Simulation summary

| compound | case | theory | remark | result |
|---|---|---|---|---|
| β-phase Si₃N₄(0001), clean and reconstructed | one impact of a neutral 25 eV Br atom, normal impact, 0.1 Å off the highest Si site, straight-line path 0.10 Å from an Si 0.6 Å beneath the top and 1.66 Å from an N at the top, slab temperature 0 K, depth zero at the host's top atom, positive beneath and negative above it | r2SCAN molecular dynamics | one trajectory, not a mean | slab kinetic energy at 1.2 fs 0.00 eV; slab kinetic energy at 9.2 fs 0.01 eV; slab kinetic energy at 17.2 fs 0.06 eV; slab kinetic energy at 25.3 fs 0.23 eV; slab kinetic energy at 32.4 fs 3.81 eV; slab kinetic energy at 36.4 fs 10.58 eV |
| amorphous mixed oxide of indium, gallium and zinc in the atomic proportions 2:1:2 | 14 O atoms (those within 4 Å of the defect) at an O vacancy holding one H (charge -1; as H on metal; the missing O was bonded to 3 In and 1 Zn; nearest metals In at 1.8 Å, In at 2.2 Å, Zn at 2.2 Å, In at 2.3 Å and Zn at 3.7 Å) | r²SCAN | not checked against measurements; a learned potential made the glass; it may ionize in a larger cell; metals trap two of the electrons, and in HSE06 such forms are almost never as stable as charge +1; without the cell's charged background, about 0.2 eV higher per unit of positive charge | average initial-state O 1s core-level binding energy shift relative to the same atoms in the defect-free structure -0.09 eV |
| β-Ga₂O₃ (C2/m) with substitutional Pb_Ga at a concentration of 1.6×10²¹ cm⁻³ (4.17% of Ga sites) | neutral impurity under periodic boundary conditions, site surrounded by 6 O, site-symmetry group m (Cs), cell held at the undoped r2SCAN lattice, without spin-orbit coupling | LAK on r2SCAN geometries | not checked against measurements; another form is close in energy, and other methods may prefer it | CB group velocity divided by that of the pristine host, corrected for supercell folding and taken at the level one electron per impurity atom would reach 0.95; unfolded conduction-band spectral weight at the Fermi level expected for one electron per dopant 78 %; Pb character of the CB (at EF for 1 e⁻ per dopant) 4.0 %; pre-doping CB weight on the replaced atom at EF for 1 e⁻ per dopant 2.1 % |
| α-cristobalite SiO₂(101) surface with 4.9 single silanol groups per nm² | band of the Si-O stretch of OH bonded to Si (mixed with the bend of OH bonded to Si; motion of the slab's own bonds; the lower in wavenumber of 2 such; 2 modes per cell) at the reacting site before the step O-SiMe3* + AlMe2(OiPr) → O-AlMe(OiPr)* + SiMe4 (earlier: SiMe3(NMe2) binds at O-H and loses NMe2 as HNMe2), A_cell = 1.6 nm² | r2SCAN+rVV10 | not checked against measurements | IIR per cell (E ⊥ surface) 320 km/mol |